- incoming Si atom adsorbed on Mo(110) with 10.7 F per nm² already on the surface, supercell area of 1.12 nm²: r2SCAN+rVV10//rev-vdW-DF2 (remark: the same calculation in rev-vdW-DF2 missed its lab check on clean surfaces; the layer rearranges into a higher form than its reference, and a lower one may exist; the layer has a lower arrangement that the search missed) E$_f$ (vs. SiH$_4$(g), H$_2$(g)) -0.70 eV, change in adsorption energy relative to the clean surface (positive = weaker binding) 0.50 eV
- non-crystalline In-Ga-Zn oxide with In, Ga and Zn in a 2:1:2 molar ratio: G0W0 from r2SCAN (remark: a learned potential made the glass; larger cells give narrower gaps) calculated E$_g$ (incl. band tails) 2.67 eV
- an extra Sc atom in amorphous Al2O3, mean over cells' lowest sites: r2SCAN meta-GGA (remark: not checked against measurements; a learned potential made the glass; charge or spin leaves the guest in some cells) (3+/1+) thermodynamic transition level above the valence band edge 3.28 eV, (1+/0) thermodynamic transition level above the valence band edge 4.33 eV
- gas-phase ion-pair formation e⁻ + AlH(NMe2) → AlH⁺ + NMe2⁻ + e⁻: B2GP-PLYP-D3(BJ)//ωB97X-D3(BJ) (remark: not checked against measurements) thermochemical reaction threshold ΔE(0 K) 10.20 eV
- a Si dangling bond (backed by two O and one Ge) with added OH near the interface of SiO2 on Ge(001), 1.1 Å into the amorphous SiO2 from interface 2: r2SCAN meta-GGA (remark: one site in one model; the site was built around H, so may be tight; a lower structure may be missing; not checked against measurements) passivation reaction energy (negative if exothermic) exchanging atoms with O2 molecules and H2 molecules (Fermi level at mid-gap of Ge) -4.27 eV, reaction energy ΔE of defect + H$_2$O → passivated defect + 1/2 H$_2$ (Fermi level at Ge midgap, negative when exothermic) -1.79 eV
- amorphous SiO2 with 4.1 OH per nm², reaction O-[C8H11O2Si]* + HfCl4 → O-HfCl3* + [C8H11O2Si]Cl at a full inhibitor layer of trimethoxy(phenyl)silane (bound by SiPh(OMe)3 + H* → SiC8H11O2* + CH4O; 2.1 per nm²), 1.45 nm² cell, gas at 10 Pa: transition-state theory on r2SCAN+rVV10 (remark: not checked against measurements; one patch of a glass that a learned potential made; the slab has a lower form; with estimated vibrations) common logarithm of the net per-site reaction rate in s⁻¹ at 150 °C, competition from other reactions ignored -17.6, common logarithm of the net per-site reaction rate in s⁻¹ at 250 °C, competition from other reactions ignored -12.4, common logarithm of the net per-site reaction rate in s⁻¹ at 350 °C, competition from other reactions ignored -10.6
- the aqueous equilibrium [HfF(OH)(H2O)5]²⁺ + HF ⇌ [HfF2(H2O)6]²⁺: ωB97M-V/SMD//B3LYP-D4 with no outer waters (remark: not checked against measurements, and ωB97M-V/SMD's mean absolute error on binding constants is 8.1 log units) log K value for the reaction at 25 °C 8.8, standard-state reaction Gibbs free energy (25 °C) -50.1 kJ/mol
- nitrogen incorporated in place of oxygen in an amorphous oxide of In, Ga and Zn in the atomic ratio 1:3:2, charge -1, as a nitride ion, with N bonded to Ga at 1.84 Å, Zn at 1.92 Å, Ga at 1.95 Å, Zn at 1.99 Å: r2SCAN meta-GGA (remark: a learned potential made the glass) wavenumber of the highest harmonic normal mode of the defect in a frozen host 752 1/cm, net atomic charge of that N from Bader analysis -1.58 e